## FeCo2Ni5 (Cmmm)
hybrid DFT (HSE06) results
net magnetic moment μ: 1.3 μB per atom

## MnGe2F6 (P-1)
hybrid DFT (HSE06) results
net magnetic moment μ: 0.6 μB per atom

## Ti2Rh2CoCuAl2 (P-4m2)
DFT (PBEsol) results
net magnetic moment μ: 0.1 μB per atom

## VHf2SeS5 (Cm), at 1 GPa
DFT (PBEsol) results
net magnetic moment μ: 0.1 μB per atom